Computed values

[transition-state theory on PBEsol] single Ni adatom on a (1×1) Ni monolayer on Cu(100) (remark: not checked against measurements; the added element's arrangement is assumed): rate per path of hopping in the easiest direction (25 °C) = 3.8e-05 s⁻¹, rate per path of hopping in the easiest direction (100 °C) = 0.10 s⁻¹, rate per path of hopping in the easiest direction (250 °C) = 830 s⁻¹, rate per path of hopping in the easiest direction (400 °C) = 120000 s⁻¹